DFT results

compound	symmetry	system	theory	remark	result	expt.
ZrTiPt2Si2	P-4m2	-1.6% biaxial strain in the (100) plane	r²SCAN	-	lattice constant c 5.899 Å; density 9.215 g/cm³; mean distance to the nearest neighbour 2.547 Å; shortest distance from Pt to its first shell of neighbours 2.511 Å; longest distance from Pt to its first shell of neighbours 2.645 Å; strain normal to the (100) plane 1.336 %	-
LaAu2ZnGa2	P-3m1	-	SevenNet-0 (machine-learned potential)	-	energy of formation -0.58 eV per atom	-
Mg2CdHgZnS5	Cm	-	r²SCAN	-	mean electron mass 0.22 electron masses	-
TiGeO4	Cmmm	+1.5% axial strain along [001] at fixed cross-section	GLLB-SC	-	theoretical smallest direct gap 3.060 eV	-
AuCu2SiS4	I-42m	-	r²SCAN+D3(BJ)	-	volume 18.2 Å³ per atom	-
CsInS2	R-3m	-	MACE-MPA-0 (machine-learned potential)	-	shear modulus (Hill average) 19.74 GPa; Young's modulus (Hill average) 51.46 GPa; elastic constant C11 67.02 GPa; elastic constant C12 34.58 GPa; elastic constant C13 24.75 GPa; elastic constant C33 91.80 GPa	-
K3RbGe2As4	Cm	-2% uniaxial strain parallel to [100]	GGA-PBEsol	-	energy relative to the unstrained cell 1.186 meV/atom; uniaxial stress, positive in tension -0.612 GPa	-
SnSe2	I-42d	-	SCAN+rVV10	doubtful: it relaxed to a cell whose proportions differ from the given one's by over 8%	theoretical smallest direct gap 1.363 eV	SnSe2 (CdI2 type (C6), P-3m1): smallest direct gap = 1.62 eV (direct transition, optical absorption)
Hf2ScN	P6_3/mmc	-	MS1	-	theoretical band gap 0.00 eV	-
Cs2VF4	I4/mmm	-	r²SCAN+D3(BJ)	-	volume 18.8 Å³ per atom	-
Ba2InAsO6	Fm-3m	-	SevenNet-0 (machine-learned potential)	-	shear modulus (Hill average) 74.23 GPa; Young's modulus (Hill average) 186.9 GPa; elastic constant C11 211.0 GPa; elastic constant C12 88.66 GPa; elastic constant C44 84.49 GPa; Poisson's ratio (Hill average) 0.259	-
YZrBi	P4/nmm	-	r²SCAN	-	lowest optical phonon at the zone centre (negative if imaginary) 66.93 cm⁻¹	-
TaRuCo	P6_3/mmc	P = 6 GPa	GGA-PBEsol	without LO-TO splitting	top optical phonon 281 cm⁻¹	-
Nb4NiRu	P2/m	-	SevenNet-0 (machine-learned potential)	doubtful: it relaxed to a cell whose proportions differ from the given one's by over 8%	volume 16.5 Å³ per atom	-
Sr3Ti2ZrO9	P-3m1	-	HSE	-	elastic Debye temperature 655.6 K	-
InGaAsSb	R3m	-	PET-OMat-S (machine-learned potential)	-	volume 30.2 Å³ per atom	-